DFT results

Q: What does GGA-PBE give for trigonal PbNi3PtSi [P3m1, no. 156] (lattice fixed to that of PtNi3GeSi)?
A: The near-Fermi-level density of states (DOS, window half-width ≈ 0.4 eV) is 0.481 states/eV per atom.

Q: What does r²SCAN give for trigonal InSn5Cu3Au3 [P3m1, no. 156]?
A: The near-Fermi-level density of states (DOS, window half-width ≈ 0.4 eV) is 0.322 states/eV per atom.

Task: estimate the rev-vdW-DF2 result for W2Mo2GeSi7 [P4mm].
Answer: near-Fermi-level density of states (DOS, window half-width ≈ 0.4 eV) 0.144 states/eV per atom

Q: What does PW91 give for PtNi3Si4 [Pm] (-2.4% biaxial strain in the (001) plane, other dimensions held) (remark: doubtful: the average over energy may be far from the value at the Fermi level itself, and can even change the other way)?
A: The near-Fermi-level density of states (DOS, window half-width ≈ 0.4 eV) is 0.268 states/eV per atom.

Task: estimate the WC+SOC result for Sb [P4/mmm].
Answer: near-Fermi-level density of states (DOS, window half-width ≈ 0.4 eV) 0.507 states/eV per atom

Q: What does r²SCAN give for orthorhombic Pt2CoFe [Cmmm, no. 65] (shear strain of +1.5% between the [001] and [010] directions)?
A: The near-Fermi-level density of states (DOS, window half-width ≈ 0.4 eV) is 0.663 states/eV per atom, the spin polarization near EF is -56.91 %, the highest spin moment of any atom is 3.348 Bohr magnetons, the E_strained − E_unstrained is 1.029 meV atom⁻¹ and the shear stress σs is 1.630 GPa.

Task: estimate the GGA-PBE result for orthorhombic ordered Cu2Sb0.25As0.75 [Amm2, no. 38] (-1% biaxial strain parallel to (010)).
Answer: near-Fermi-level density of states (DOS, window half-width ≈ 0.4 eV) 0.327 states/eV per atom, E_strained − E_unstrained 1.588 meV atom⁻¹ and mean in-plane normal stress in the tension-positive convention -1.712 GPa

Task: estimate the LAK result for orthorhombic NbV2TiS8 [Cmm2, no. 35].
Answer: near-Fermi-level density of states (DOS, window half-width ≈ 0.4 eV) 0.602 states/eV per atom

Task: estimate the GGA-PBEsol result for hexagonal Co4MoTa [P-6m2, no. 187].
Answer: near-Fermi-level density of states (DOS, window half-width ≈ 0.4 eV) 1.507 states/eV per atom

Q: What does r²SCAN give for orthorhombic NbTa2HfO8 [Imm2, no. 44] (ε = -3% along [010], all other strain components zero)?
A: The near-Fermi-level density of states (DOS, window half-width ≈ 0.4 eV) is 0.278 states/eV per atom, the E_strained − E_unstrained is 17.27 meV atom⁻¹ and the tension-positive uniaxial stress is -15.27 GPa.

Q: What does GGA-PBEsol give for trigonal Ni9Fe2Mn [P-3m1, no. 164] (-0.75% biaxial strain parallel to (0001))?
A: The near-Fermi-level density of states (DOS, window half-width ≈ 0.4 eV) is 0.845 states/eV per atom, the spin polarization near EF is -32.87 %, the highest spin moment of any atom is 3.143 Bohr magnetons, the E_strained − E_unstrained is 1.746 meV atom⁻¹ and the mean in-plane normal stress in the tension-positive convention is -3.647 GPa.

Q: What does GGA-PBE give for tetragonal SnZn6Se7 [I4/mmm, no. 139]?
A: The near-Fermi-level density of states (DOS, window half-width ≈ 0.4 eV) is 0.157 states/eV per atom.

Task: estimate the r²SCAN result for orthorhombic TaW2ZrSi8 [C222, no. 21].
Answer: near-Fermi-level density of states (DOS, window half-width ≈ 0.4 eV) 0.282 states/eV per atom

Task: estimate the revTPSS result for orthorhombic VTiTa2O8 [Imm2, no. 44].
Answer: near-Fermi-level density of states (DOS, window half-width ≈ 0.4 eV) 0.336 states/eV per atom, spin polarization near EF 79.79 % and highest spin moment of any atom 2.021 Bohr magnetons

Q: What does r²SCAN give for monoclinic GaInSiO4 [C2/m, no. 12]?
A: The near-Fermi-level density of states (DOS, window half-width ≈ 0.4 eV) is 0.147 states/eV per atom.

Q: What does GGA-PBEsol give for tetragonal WRuO5 [I4mm, no. 107]?
A: The near-Fermi-level density of states (DOS, window half-width ≈ 0.4 eV) is 0.566 states/eV per atom, the spin polarization near EF is -5.99 % and the highest spin moment of any atom is 0.331 Bohr magnetons.

Q: What does WC give for tetragonal ZnAuMn2 [P4/mmm, no. 123]?
A: The near-Fermi-level density of states (DOS, window half-width ≈ 0.4 eV) is 0.678 states/eV per atom and the highest spin moment of any atom is 3.603 Bohr magnetons.

Q: What does TPSS give for monoclinic ordered TiSi0.875Ge0.125 [P2/m, no. 10]?
A: The near-Fermi-level density of states (DOS, window half-width ≈ 0.4 eV) is 0.594 states/eV per atom.

Task: estimate the r2SCAN+rVV10 result for trigonal PtMoS4 [P-3m1, no. 164].
Answer: near-Fermi-level density of states (DOS, window half-width ≈ 0.4 eV) 0.324 states/eV per atom

Q: What does PBE+D3(BJ) give for monoclinic ordered TaMoS2.5Se1.5 [Pm, no. 6] (shear strain of +3% between the [100] and [010] directions) (remark: doubtful)?
A: The near-Fermi-level density of states (DOS, window half-width ≈ 0.4 eV) is 0.464 states/eV per atom.

Task: estimate the MS2 result for TiTaNbC3 [Pm] (+4.5% shear strain between [001] and [100]).
Answer: near-Fermi-level density of states (DOS, window half-width ≈ 0.4 eV) 0.312 states/eV per atom

Task: estimate the GGA-PBE result for monoclinic Ni5Ir3Ge2Si6 [Pm, no. 6] (-2% biaxial strain parallel to (001)).
Answer: near-Fermi-level density of states (DOS, window half-width ≈ 0.4 eV) 0.303 states/eV per atom, E_strained − E_unstrained 9.529 meV atom⁻¹ and mean in-plane normal stress in the tension-positive convention -5.737 GPa

Q: What does DFT-LDA give for tetragonal AlAgMn2 [P4/mmm, no. 123] (↑↓↑↓ spin stacking of (001) planes)?
A: The near-Fermi-level density of states (DOS, window half-width ≈ 0.4 eV) is 0.810 states/eV per atom, the highest spin moment of any atom is 2.505 Bohr magnetons and the total energy relative to the ferromagnetically initialized calculation is -4.15 meV per Mn atom.

Task: estimate the GGA-PBE result for yavapaiite-type MoBaP2O8 (+1.6% biaxial strain parallel to (001)) (remark: doubtful).
Answer: near-Fermi-level density of states (DOS, window half-width ≈ 0.4 eV) 0.226 states/eV per atom and spin polarization near EF 99.59 %